| compound | symmetry | case | functional | remark | result | experiment |
|---|---|---|---|---|---|---|
| In2GaAlO6 | Cm, no. 8 | ε = +1.6% along [010], all other strain components zero | DFT-PBE | doubtful | directionally averaged hole effective mass (harmonic mean) 4.707 m0 | - |
| C40 TaSi2 | P6_422, no. 181 | (11-20) in-plane biaxial strain of -2.25% | WC | - | electronic density of states near the Fermi level (within about 0.2 eV) 0.315 states/eV per atom | - |
| alpha-Ga2O3 | - | - | RPBE | doubtful: it includes the strain energy of another functional's geometry | ΔE_f -1.6 eV/atom | Ga2O3 (C2/m): formation enthalpy -261 kcal/mol (298 K) |
| Ta3VO10 | Pm | - | DFT-PBEsol | doubtful | electron effective mass 2.43 m0 | - |
| WPI | P-6m2, no. 187 | - | PBE+D3(BJ) | - | electronic density of states near the Fermi level (within about 0.2 eV) 0.550 states/eV per atom | - |
| Pb3ZrTi2O9 | P4mm, no. 99 | uniaxial [001] strain of +1% | PW91 | - | calculated E_gap 1.6 eV | - |
| In2SbAsSe3Te3 | - | sheet | DFT (LDA) | - | calculated E_gap 0.4 eV | - |
| Zn4SSeTe2 | Cm | - | HSE06@PBE | - | calculated E_gap 1.3 eV | - |
| CrFeB8 | C2/m | - | PW91 | doubtful: it includes the strain energy of another functional's geometry | ΔE_f -0.2 eV/atom | - |
| pyrochlore La2Ti2O7 | - | +3% biaxial (110) strain at constant perpendicular cell length | DFT (r2SCAN) | doubtful | strain energy per atom 28.50 meV per atom | - |
| Mg2TiSiO6 | R3, no. 146 | - | DFT-PBE | without LO-TO splitting | ω_max(Γ) 704 cm⁻¹ | - |
| ZnSn3O4 | P4mm, no. 99 | under 1.5 GPa pressure | rVV10 | - | directionally averaged hole effective mass (harmonic mean) 0.987 m0 | - |
| Ga4Se3S | P3m1, no. 156 | - | HSE06@PBE | - | calculated smallest direct gap 1.677 eV | - |
| Cd2Mg2S3Te | Pmmm, no. 47 | - | DFT-PBEsol | - | volume per atom 21 Å^3/atom | - |
| CuAu-I-type Ga2SbAs | - | - | DFT-PBEsol | doubtful | volume per atom 26 Å^3/atom | - |
| CdSiCS | P3m1, no. 156 | - | GW (G0W0@PBE) | - | calculated E_gap 1.4 eV | - |